formula	symmetry	system	measured	method	result
PtRu3	Pmmm, orthorhombic	-	-	WC	mean density of states in a window of roughly ±0.2 eV centred on E_F 1.017 states/eV per atom; average electron speed at the Fermi level 4.806 10⁵ m/s
B1 OSr	-	under biaxial strain of +1% in the (111) plane, other dimensions fixed	unstrained OSr (NaCl type, Fm-3m): smallest direct gap = 5.79 eV (single crystal, 2 K, direct gap at X point)	PBEsol+D3	calculated E_g (direct) 3.249 eV
RhCuAl2	P3m1	on the lattice of AgCuAl2	-	PBEsol	calculated electronic band gap 0.00 eV
rock-salt BaTe	Fm-3m	-0.75% uniaxial strain along [110]	-	WC	directional harmonic mean hole mass ⟨1/m_h*⟩⁻¹ 0.369 m_e